DFT results

Formula  Symmetry  Theory  Computed E<sub>g</sub> [eV]
Mg<sub>2</sub>MnF<sub>6</sub>  P-31m  DFT-HSE06  6.14
Hg<sub>8</sub>Cd<sub>7</sub>VTe<sub>8</sub>S<sub>8</sub>  P1  r²SCAN+rVV10  0.00
Na3Ca2BiO6  Fddd  DFT-r2SCAN  2.29
YNb<sub>3</sub>O<sub>9</sub>  C2/c  DFT-r2SCAN  4.36
ZnIn<sub>2</sub>SnP<sub>4</sub>  I-4  DFT-HSE06  1.46
Ge<sub>3</sub>TeSe<sub>2</sub>  Cm  DFT-HSE06  0.65
La2MgSnO6  P21/c  DFT-HSE06  5.87
CuAg<sub>2</sub>PTe<sub>4</sub>  I-4  HSE06 with spin-orbit coupling  0.33
TiMoPd6  Pmm2  DFT-r2SCAN  0.00
Ba<sub>2</sub>Sn<sub>3</sub>S<sub>8</sub>  Pc  DFT-HSE06  2.81
Bi<sub>17</sub>Sc<sub>6</sub>SbO<sub>36</sub>  P1  HSEsol  3.35
magnesium indium telluride  I-4  DFT-HSE06  2.05
C<sub>6</sub>O<sub>10</sub>N<sub>10</sub>F<sub>2</sub>  P2<sub>1</sub>/c  GW (G₀W₀@r²SCAN)  5.48
RhGe63  P-43m  DFT-r2SCAN  0.00
SrBe2P2  I4/mmm  DFT-HSE06  1.31
CaMg<sub>3</sub>O<sub>4</sub>  Pm-3m  r²SCAN+rVV10  4.43